First-principles data

Compound & Space group & System & Functional & Remark & Result \\
\hline
γ-Ni$_{31}$Si$_{12}$ & - & - & HSE06 & - & density of states within about 0.4 eV of the Fermi level 0.394 states/eV per atom \\
Pb$_{2}$SrB$_{3}$P$_{3}$O$_{15}$ & C2, no. 5 & - & TM & doubtful & hole mass (harmonic mean over directions) 2.050 m_e \\
TaNb2MoS8 & Cm & neutral Ta-on-Nb antisite (site 2 of 2), 24-atom cell & HSE06+D3(BJ) & - & density of states within about 0.4 eV of the Fermi level 0.392 states/eV per atom \\
CsNaPtAs2 & C2/c & neutral As vacancy, 30-atom cell & SOGGA11 & doubtful: the moment doesn't fit the electron count, so bands are partly filled on this k-mesh & net spin moment of the cell 0.525 μB; largest spin moment on one atom 0.080 μB \\
Sn3Ge3Si2 & Pmm2 & Pb substituting for Sn (next to 4 Si), 1 in 12 & PET-OMat-S (machine-learned potential) & - & substitution energy 0.6 eV \\
TiZrO$_{4}$(100) slab & P$\bar{4}$2$_{1}$m, no. 113 & 11.8 Å film & LDA & - & electron affinity 5.1 eV \\
CoTeS & - & sheet & r2SCAN & - & computed gap between filled and empty levels 0.000 eV \\
IrPt8 & I4/mmm & (110) surface, 5.9 Å film & HSE06 & doubtful: it includes the strain energy of another functional's geometry & surface energy 1.9 J/m2 \\